First-principles data

Al2BaPt2 (I4/mmm), (100) surface plane, 8.5 Å thin film
functional: WC
work function: 3.0 eV

AlAs2In2P (P-3m1), (10-10) surface plane, 13.4 Å thin film
functional: r2SCAN+SOC
work function: 4.6 eV

FO4Rb3 (I4/mmm), (100) surface plane, 8.1 Å thin film
functional: DFT-LDA
work function: 3.7 eV

NpS2 (P4/nmm), (001) surface plane, 14.9 Å thin film
functional: DFT (PBEsol)
work function: 4.4 eV

Cu2Pd5Ti (I4/mmm), (100) surface plane, 7.9 Å thin film
functional: r2SCAN meta-GGA
work function: 4.6 eV

chromium monosilicide (P4/nmm), (101) surface plane, 10.3 Å thin film
functional: SCAN+rVV10
work function: 4.9 eV
measured: CrSi (P213): work function = 3.47 eV (298 K)

Cs2Ga3 (I4/mmm), (101) surface plane, 17.3 Å thin film
functional: r2SCAN meta-GGA
work function: 1.5 eV

Ir3Ti (P63/mmc), (0001) surface plane, 8.8 Å thin film
functional: DFT (PBEsol)
work function: 5.1 eV

Zr3TiAs4 (P3m1), (11-20) surface, 7.5 Å film
functional: r2SCAN+SOC
work function: 4.1 eV

AlCrMnTi (F-43m), (110) surface plane, 6.3 Å thin film
functional: rMS-RPBEl
remark: doubtful
work function: 4.3 eV

IrZn8, (100) slab, ~8 Å thick ({110} of the parent cubic lattice), outermost Zn replaced by Cd
functional: r2SCAN meta-GGA
work function: 4.0 eV

ZrRuRhGa (F-43m), (110) surface, 8.8 Å film
functional: SCAN+rVV10
work function: 4.3 eV

AsMnSe, (001) slab, ~8 Å thick, indexed on the ordered crystal's axes
functional: v2-sregTM
remark: doubtful
work function: 4.8 eV

AgCu2Sb2Sr (P-3m1), (10-10) surface plane, 3.8 Å thin film
functional: DFT (PBEsol)
remark: doubtful
work function: 4.2 eV

Co2PtW (I-4m2), (100) surface plane, 3.7 Å thin film
functional: DFT-LDA
remark: doubtful: the result may owe much to the strain of another method's geometry
work function: 5.2 eV

Au4Al3 (I4/mmm), (110) surface, 7.3 Å film
functional: r2SCAN meta-GGA
work function: 4.7 eV

AlCaIr2Nb (I-4m2), (100) surface plane, 6.2 Å thin film
functional: SG4
work function: 3.8 eV

Ru5V3 (Pbam), (100) surface plane, 13.0 Å thin film
functional: vdW-DF-C09
work function: 4.0 eV

CsCl-type AuSc, (110) surface plane, 4.7 Å thin film
functional: DFT (PBEsol)
work function: 3.7 eV

CN3Zr4 (P4/mmm), (110) surface plane, 11.5 Å thin film
functional: r2SCAN+D3(BJ)
work function: 2.4 eV

C4Ta3Ti (I4/mmm), (100) surface plane, 11.0 Å thin film
functional: DFT-LDA
work function: 4.0 eV

BiIr2O6 (P-31m), (11-20) surface plane, 5.3 Å thin film
functional: r2SCAN meta-GGA
remark: not the ground state
work function: 5.7 eV

BaCaSb (P4/nmm), (101) surface plane, 12.9 Å thin film
functional: DFT (PBEsol)
work function: 3.4 eV

W3Te4, (10-11) film, about 14 Å thick
functional: HSE12s
work function: 5.0 eV